First-principles data

When a neutral N vacancy (next to 3 Mo and 1 W) in Ta2W3MoN6 in P3m1 (48-atom cell, from the pure elements) is calculated with DFT-PBEsol, the defect formation energy is 1.23 eV.